Calculated properties

[DD-PBE0 on HSE06 geometries] wurtzite GaN in P6_3mc, Mg-vacancy pair (Mg_{Ga}–V_{N}), charge +1, spin 1/2, about Cs symmetry, nucleus: Ga with 4 N at 1.93 to 1.98 Å, 3.06 Å from the atom with the most spin, mean of 2 alike, the lower in isotropic coupling's size of 2 such (remark: this charge is never the stable one): quadrupole coupling eQVzz/h of ⁶⁹Ga = 10.9 MHz, net spin on the atom (in its Voronoi cell) = 0.004 electrons